First-principles data

the gas-phase dissociation CuCp(py)⁺ → CuCp + pyridine⁺ (py: pyridine) was studied in ωB97M-V//ωB97X-D3(BJ) (remark: not checked against measurements; the double hybrid and the other functionals disagree), where its energy of dissociation at 0 K equals 4.14 eV.
Within r2SCAN on HSE06 geometries, Asᵢ in silicon (charge 0, spin 1/2, about Cs symmetry, nucleus: Si with 1 As at 2.27 Å and 3 Si at 2.31 to 2.36 Å, 2.27 Å from the atom with the most spin) (remark: the isotropic part lacks core polarization) is found to have an isotropic part of the ²⁹Si hyperfine tensor of 10.5 MHz and an anisotropic part b of the silicon-29 hyperfine interaction (where A∥ = a + 2b) of 0.88 MHz.
wz-Al₀.₇₅Sc₀.₂₅N with a cation-site Y concentration of 8.33% ((0001) thin film under -3% biaxial strain, one quasirandom Al₃₂Sc₁₂Y₄N₄₈ supercell, monodomain state) was studied in r2SCAN+rVV10 (remark: this method missed its lab check), where its d33,f (clamped film, out-of-plane) equals 5.73 pm/V.
Within r2SCAN with HSE06 band edges + a polaron self-interaction correction, Cd_Si in sinoite (disilicon dinitride oxide) (remark: the host's gap may be too narrow; the carriers probably lie mostly on the host's atoms) is found to have a (-/2-) charge transition level above the VBM of 2.56 eV and a (-/2-) charge transition level below the CBM of 4.06 eV.
Within LAK on r2SCAN geometries, a Zn atom (with a share of the trapped electrons; neighbours O at 1.95, 1.97 and 2.10 Å; nearest metal Zn at 2.37 Å; 2.16 Å from the defect) at interstitial H (charge -1; as a hydroxyl; nearest metals Zn at 2.0 Å, Zn at 2.2 Å, Zn at 2.6 Å, In at 2.6 Å and Zn at 2.7 Å) in a-In-Zn-O (cation ratio In:Zn = 1:3) (remark: such values missed their lab check; a learned potential made the glass; it may ionize in a larger cell; metals trap two of the electrons, and in HSE06 such forms are almost never as stable as charge +1; the sign means little, as η is near 1) is found to have a ⁶⁷Zn C_Q of 14.7 MHz and a quadrupole asymmetry parameter η of 1.
hexagonal tungsten carbide (single-crystalline, (0001) top surface, I ∥ [112̄0], specularity parameter p = 0 at all surfaces) was studied in r2SCAN + a Boltzmann size-effect model (remark: not checked against measurements; its bulk resistivity comes from a calculation that missed its lab check), where its resistivity of a 5 nm wide square wire at 295 K equals 53.9 μΩ·cm, its resistivity of a 10 nm wide square wire at 295 K equals 34.2 μΩ·cm and its resistivity of a 20 nm wide square wire at 295 K equals 23.6 μΩ·cm.
An O atom (bonded to 2 In and 1 Ga at 1.85 to 2.11 Å) in amorphous InGaZnO₄ generated with a cooling rate of 3 K/ps (quenched structure 4, no defects) was studied in LAK on r2SCAN geometries (remark: such values missed their lab check; a learned potential made the glass), where its ¹⁷O quadrupolar coupling constant C_Q equals 4.76 MHz.
The W_Hf–Oᵢ center in HZO (space group Pc, no. 7) (polar orthorhombic phase, Hf and Zr in alternate (001) planes, charge 0, on the O site with 2 Hf at 2.04 to 2.13 Å and 1 Zr at 2.17 Å, atom: W with 7 O at 1.84 to 2.22 Å, part of the defect) was studied in PBEsol ΔSCF on r2SCAN geometries (remark: such values missed their lab check, which had only other elements), where its W 4f binding energy minus that of tungsten substituting for hafnium in charge state +2 equals -0.79 eV.